First-principles data

- tetragonal Nb$_{4}$Ta$_{10}$KS$_{4}$ in P4/mmm: DFT (r2SCAN) ⟨γ⟩_Wulff 0.70 J/m2, fraction of the Wulff shape covered by the predominant {hkl} family 72 %, flatness of the Wulff construction 5.08, elongation of the equilibrium crystal shape 1, equilibrium crystal shape (ECS) sphericity Ψ 0.61, formation energy of a 5 nm nanoparticle -0.378 eV/atom
- ZrCl4 in P21212: r2SCAN+rVV10 ⟨γ⟩_Wulff 0.15 J/m2, fraction of the Wulff shape covered by the predominant {hkl} family 30 %, flatness of the Wulff construction 1.37, elongation of the equilibrium crystal shape 1.48, equilibrium crystal shape (ECS) sphericity Ψ 0.87, formation energy of a 5 nm nanoparticle -2.111 eV/atom
- CsNa2Lu7O12 in C2/m: DFT (r2SCAN) ⟨γ⟩_Wulff 0.45 J/m2, fraction of the Wulff shape covered by the predominant {hkl} family 67 %, flatness of the Wulff construction 4.43, elongation of the equilibrium crystal shape 1.01, equilibrium crystal shape (ECS) sphericity Ψ 0.62, formation energy of a 5 nm nanoparticle -3.245 eV/atom
- hexagonal AuScGe in P6$_{3}$mc: DFT (r2SCAN) ⟨γ⟩_Wulff 1.33 J/m2, fraction of the Wulff shape covered by the predominant {hkl} family 40 %, flatness of the Wulff construction 1.12, elongation of the equilibrium crystal shape 1, equilibrium crystal shape (ECS) sphericity Ψ 0.97, formation energy of a 5 nm nanoparticle -0.594 eV/atom
- Ti8IrPt7Ge8 in F-43m: DFT (r2SCAN) ⟨γ⟩_Wulff 1.86 J/m2, fraction of the Wulff shape covered by the predominant {hkl} family 68 %, flatness of the Wulff construction 1, elongation of the equilibrium crystal shape 1, equilibrium crystal shape (ECS) sphericity Ψ 0.93, formation energy of a 5 nm nanoparticle -0.686 eV/atom
- cubic V$_{13}$O$_{16}$ in I-43m: DFT (r2SCAN) ⟨γ⟩_Wulff 1.24 J/m2, flatness of the Wulff construction 1, elongation of the equilibrium crystal shape 1, formation energy of a 5 nm nanoparticle -2.362 eV/atom
- trigonal Ga$_{2}$Li$_{5}$C$_{12}$ in P-3m1: r2SCAN+rVV10 ⟨γ⟩_Wulff 0.61 J/m2, fraction of the Wulff shape covered by the predominant {hkl} family 82 %, flatness of the Wulff construction 8.36, elongation of the equilibrium crystal shape 1, equilibrium crystal shape (ECS) sphericity Ψ 0.48
- tetragonal Ag$_{2}$Pt$_{2}$B in P4/mbm, face: (0 0 1): DFT (r2SCAN) ⟨γ⟩_Wulff 1.45 J/m2, fraction of the Wulff shape covered by the predominant {hkl} family 35 %, flatness of the Wulff construction 1.45, elongation of the equilibrium crystal shape 1, equilibrium crystal shape (ECS) sphericity Ψ 0.94, formation energy of a 5 nm nanoparticle -0.013 eV/atom
- monoclinic HgCu$_{2}$GeTe$_{4}$ in P2$_{1}$/m: r2SCAN+rVV10 ⟨γ⟩_Wulff 0.30 J/m2, fraction of the Wulff shape covered by the predominant {hkl} family 33 %, flatness of the Wulff construction 1.06, elongation of the equilibrium crystal shape 1.43, equilibrium crystal shape (ECS) sphericity Ψ 0.85, formation energy of a 5 nm nanoparticle 0.006 eV/atom
- orthorhombic Sn$_{3}$Zn$_{3}$Sb$_{6}$O$_{16}$ in Pccm: DFT (r2SCAN) ⟨γ⟩_Wulff 0.37 J/m2, fraction of the Wulff shape covered by the predominant {hkl} family 47 %, flatness of the Wulff construction 1.68, elongation of the equilibrium crystal shape 1.48, equilibrium crystal shape (ECS) sphericity Ψ 0.80, formation energy of a 5 nm nanoparticle -1.419 eV/atom
- rhombohedral In$_{17}$N$_{12}$ in R3m: r2SCAN+rVV10 ⟨γ⟩_Wulff 0.80 J/m2, fraction of the Wulff shape covered by the predominant {hkl} family 59 %, flatness of the Wulff construction 2.7, elongation of the equilibrium crystal shape 1, formation energy of a 5 nm nanoparticle 0.041 eV/atom
- monoclinic GaRbSe$_{3}$ in P2$_{1}$/c: r2SCAN+rVV10 ⟨γ⟩_Wulff 0.24 J/m2, fraction of the Wulff shape covered by the predominant {hkl} family 44 %, flatness of the Wulff construction 1.11, elongation of the equilibrium crystal shape 2.47, equilibrium crystal shape (ECS) sphericity Ψ 0.82, formation energy of a 5 nm nanoparticle -0.822 eV/atom